Calculated properties

tetragonal (P42/nmc) ZrO2 with Sc on 12.5% of the cation sites and compensating vacancies on 3.12% of the O sites, clamped to the polar phase's (111) plane at +2% biaxial strain, in its own lowest orientation, one quasi-random Zr28Sc4O62 cell | r2SCAN+rVV10 (remark: the tetragonal cell is distorted, and is tetragonal only on average) | volume per cation site 33.98 Å3 | σ_in-plane, mean (+ tensile, − compressive) 3.6 GPa
rock salt GaN with Zn on 25% of the cation sites and Sn on 25% of the cation sites, stress-free, one quasi-random Ga24Zn12Sn12N48 cell | r2SCAN+rVV10 | volume per cation site 20.67 Å3
wurtzite AlN with Sr on 4.17% of the cation sites and Hf on 4.17% of the cation sites, stress-free, one quasi-random Al44Sr2Hf2N48 cell, uniform polarization reversal through the layered hexagonal structure | r2SCAN+rVV10 | saddle-point volume per cation site 20.62 Å3 | c/a ratio at the transition state 1.283 | computed bandgap energy (at the transition state) 3.05 eV
tetragonal (P42/nmc) HfO2 with Ce on 12.5% of the cation sites, clamped to the polar phase's (001) plane at -2% biaxial strain, in its own lowest orientation, one quasi-random Hf28Ce4O64 cell | r2SCAN+rVV10 (remark: the tetragonal cell is distorted, and is tetragonal only on average) | volume per cation site 33.80 Å3 | σ_in-plane, mean (+ tensile, − compressive) -5.3 GPa
polar Pca2₁ orthorhombic Hf₀.₅Zr₀.₅O₂, (101) film, biaxial strain ε = +3%, one Hf₁₆Zr₁₆O₆₄ quasirandom cell, lowest-lying unconstrained +P to −P path found, 32 f.u. | r2SCAN+rVV10 | saddle-point volume per cation site 34.25 Å3 | computed bandgap energy (at the transition state) 4.46 eV
non-polar orthorhombic (Pbcn) HfO2 with Be on 3.12% of the cation sites and compensating vacancies on 1.56% of the O sites, clamped to the polar phase's (111) plane at +2% biaxial strain, in its own lowest orientation, one quasi-random Hf31BeO63 cell | r2SCAN+rVV10 | volume per cation site 35.65 Å3 | σ_in-plane, mean (+ tensile, − compressive) 1.3 GPa
Pca21 ZrO₂ with N replacing 1.56% of the anions and Cl replacing 1.56% of the anions, polarization flipped uniformly in a stress-free Zr₃₂O₆₂NCl cell, polar layers and nonpolar spacers trading roles | r2SCAN+rVV10 (remark: the band's highest image may be no saddle; another path to the same state is lower) | saddle-point volume per cation site 36.77 Å3 | computed bandgap energy (at the transition state) 4.39 eV
polar Pca2₁ Hf₀.₅Zr₀.₅O₂ with cation-site fractions of 6.25% Ba and 12.5% Nb, 0 GPa, one Hf₁₃Zr₁₃Nb₄Ba₂O₆₄ quasirandom supercell, lowest of the unconstrained ferroelectric switching paths found, 32 formula units | r2SCAN+rVV10 (remark: the saddle is unconfirmed) | saddle-point volume per cation site 34.59 Å3 | computed bandgap energy (at the transition state) 3.27 eV
Y-substituted wurtzite Al₀.₆₇Sc₀.₃₃N (16.7% cation-site substitution), (0001) film, 0% biaxial strain, Al₂₄Sc₁₆Y₈N₄₈ SQS cell, homogeneous polarization switching via the h-BN-like structure | r2SCAN+rVV10 | saddle-point volume per cation site 23.29 Å3 | c/a ratio at the transition state 1.364 | computed bandgap energy (at the transition state) 1.35 eV
Hf₀.₅Zr₀.₅O₂:Ca (Pca2₁, 6.25% cation-site substitution, 3.12% of O sites vacant for charge balance), (001) film, -2% biaxial strain, Hf₁₅Zr₁₅Ca₂O₆₂ SQS cell, homogeneous polarization switching via Pbcm with O crossing the cation planes | r2SCAN+rVV10 | saddle-point volume per cation site 32.75 Å3 | computed bandgap energy (at the transition state) 3.61 eV
(Mg, Sn) co-doped layered hexagonal AlN with 25% Mg and 25% Sn on the cation sites, layers held flat, no applied stress, one SQS realization with cell contents Al₂₄Mg₁₂Sn₁₂N₄₈ | r2SCAN+rVV10 | volume per cation site 22.74 Å3 | c/a ratio 1.269
Be/Ti co-doped rocksalt GaN with 12.5% Be and 12.5% Ti on the cation sites, no applied stress, one SQS realization with cell contents Ga₃₆Be₆Ti₆N₄₈ | r2SCAN+rVV10 | volume per cation site 18.65 Å3
wurtzite AlN with 12.5% Li and 25% Si on the cation sublattice, 0 GPa, one Al₃₀Si₁₂Li₆N₄₈ quasirandom supercell, lowest of the unconstrained ferroelectric switching paths found, 48 formula units | r2SCAN+rVV10 | saddle-point volume per cation site 20.52 Å3 | c/a ratio at the transition state 1.627 | computed bandgap energy (at the transition state) 2.77 eV
ZrO₂:Ba (Pca2₁, 6.25% cation-site substitution, 3.12% of O sites vacant for charge balance), (111) film, biaxial strain ε = +2%, one Zr₃₀Ba₂O₆₂ quasirandom cell, lowest-lying unconstrained +P to −P path found, 32 f.u. | r2SCAN+rVV10 (remark: the polar phase is strongly distorted) | saddle-point volume per cation site 34.95 Å3 | computed bandgap energy (at the transition state) 3.94 eV
HfO₂:Gd (Pca2₁, 6.25% cation-site substitution, 1.56% of O sites vacant for charge balance), -3% biaxial strain relative to the polar phase's (001) plane, lowest-energy orientation for this phase, one Hf₃₀Gd₂O₆₃ SQS cell | r2SCAN+rVV10 | volume per cation site 33.03 Å3 | σ_in-plane, mean (+ tensile, − compressive) -5.2 GPa
barium-doped HfO₂, monoclinic P21/c polymorph, 6.25% cation-site substitution, 3.12% of O sites vacant as compensation, -2% biaxial strain relative to the polar phase's (001) plane, lowest-energy orientation for this phase, one Hf₃₀Ba₂O₆₂ SQS cell | r2SCAN+rVV10 (remark: the monoclinic phase is strongly distorted) | volume per cation site 34.37 Å3 | σ_in-plane, mean (+ tensile, − compressive) -6.8 GPa
Cd-substituted wurtzite ZnO (8.33% cation-site substitution), (0001) film, 0% biaxial strain, Zn₄₄Cd₄O₄₈ SQS cell, homogeneous polarization switching via the h-BN-like structure | r2SCAN+rVV10 | saddle-point volume per cation site 22.36 Å3 | c/a ratio at the transition state 1.495 | computed bandgap energy (at the transition state) 1.23 eV
wurtzite ZnS, stress-free, uniform polarization reversal through the layered hexagonal structure | r2SCAN+rVV10 | saddle-point volume per cation site 38.91 Å3 | c/a ratio at the transition state 1.464 | computed bandgap energy (at the transition state) 1.83 eV
Ti-substituted Pca2₁ HfO₂, 12.5% of cation sites, +2% biaxial strain relative to the polar phase's (111) plane, lowest-energy orientation for this phase, one Hf₂₈Ti₄O₆₄ SQS cell | r2SCAN+rVV10 | volume per cation site 33.42 Å3 | σ_in-plane, mean (+ tensile, − compressive) 4.7 GPa
HfO₂ in the orthorhombic Pbcn structure with 3.12% Y and 3.12% V substitution on the cation sublattice, no applied stress, one SQS realization with cell contents Hf₃₀YVO₆₄ | r2SCAN+rVV10 | volume per cation site 36.34 Å3
Hf₀.₅Zr₀.₅O₂:Tb (Pca2₁, 18.8% cation-site substitution, 4.69% of O sites vacant for charge balance), 0 GPa, one Hf₁₃Zr₁₃Tb₆O₆₁ quasirandom supercell, lowest of the unconstrained ferroelectric switching paths found, 32 formula units | r2SCAN+rVV10 (remark: the polar phase is strongly distorted; a more distorted form of the stress-free polar phase is lower; 4f levels left out) | saddle-point volume per cation site 34.64 Å3 | computed bandgap energy (at the transition state) 3.53 eV
polar Pca2₁ Hf₀.₅Zr₀.₅O₂ with cation-site fractions of 3.12% Zn and 3.12% W, 0 GPa, one Hf₁₅Zr₁₅ZnWO₆₄ quasirandom supercell, lowest of the unconstrained ferroelectric switching paths found, 32 formula units | r2SCAN+rVV10 | saddle-point volume per cation site 33.35 Å3 | computed bandgap energy (at the transition state) 3.10 eV
t-phase ZrO₂ (P42/nmc) with 12.5% Ho (cation-site basis) and 3.12% compensating O vacancies (O-site basis), no applied stress, one SQS realization with cell contents Zr₂₈Ho₄O₆₂ | r2SCAN+rVV10 | volume per cation site 33.87 Å3
wurtzite Al₀.₇₅Sc₀.₂₅N with 4.17% Zn and 4.17% Zr on the cation sublattice, 0 GPa, one Al₃₂Sc₁₂Zr₂Zn₂N₄₈ quasirandom supercell, spatially uniform +P to −P switching through P6_3/mmc | r2SCAN+rVV10 | saddle-point volume per cation site 21.93 Å3 | c/a ratio at the transition state 1.290 | computed bandgap energy (at the transition state) 2.17 eV